Simulation summary

crystal  space group  system  method  result
Sn2ZnSrO6  P4/mmm  -  rigid-ion Morse (force field)  modulus of rigidity (Hill average) 86.66 GPa; isotropic Young's modulus in the Voigt–Reuss–Hill (VRH) scheme 218.5 GPa; c11 291.9 GPa; c12 84.80 GPa; c13 80.35 GPa; c33 295.0 GPa
MgAg2Sc  Fm-3m  -  DFT (PBE)  ΔHf -0.3 eV atom⁻¹
PtIrCoRuSi8  Pmm2  -  DFT (PBEsol)  ρ 7.365 g/cm^3; mean nearest-neighbour (NN) spacing 2.359 Å; cell parameter a 3.857 Å; b 5.931 Å; lattice constant c 7.609 Å; mean distance between the platinum site and the 8 closest atoms 2.506 Å
PbMg  Pmma  +1.5% biaxial strain parallel to (001)  DFT (r2SCAN)  mean Fermi velocity ⟨vF⟩ 11.79 10⁵ m/s; avg. in-plane stress (+ = tension) 0.973 GPa